Simulation summary

We ran RPBE//r²SCAN+rVV10 on the reaction O-GaEt2* + H2 → O-GaHEt* + C2H6 (co-reactant's ligand exchange; following O-H* + GaEt3 → O-GaEt2* + C2H6; the grafted Ga is bonded to one O and one OH of the surface) on α-cristobalite SiO2(101) with 4.9 single silanols per nm² (1.63 nm² cell) (remark: not checked against measurements) and found that its E_ads before reaction (negative = bound) is 0.04 eV, its energy of the separated products relative to the separated reactants is -0.77 eV, its reaction energy ΔEr before product desorption, referenced to the separated reactants is -0.57 eV and its energy required to desorb the gaseous product is -0.21 eV. When the reaction H2 → H* + H* (dissociative adsorption) on bare Ge(100), with buckled dimers (p(2×2)) (1.28 nm² cell) is calculated with HSE06-D3(BJ)//r²SCAN+rVV10 (remark: not checked against measurements), the reactant adsorption energy (negative if bound) is -0.10 eV, the product energy referenced to the separated reactants is -0.97 eV and the best-site reaction energy, separated reactants to product (best of the sites found) is -1.21 eV.